Calculated properties

compound & case & functional & remark & thermodynamically stable charge state with EF at the valence band maximum of amorphous In2O3 [e] & q(EF = E_CBM), a-In2O3 [e] \\
\hline
substitutional hafnium (Hf_In) near the interface in an amorphous HfO2-on-In2O3 stack, both layers amorphous & 3.0 Å into the amorphous In2O3 from interface 1, at a site bonded to 6 O & HISS & one site in one model; shallow levels aren't counted; includes a wider rearrangement of the stack & 3 & 1 \\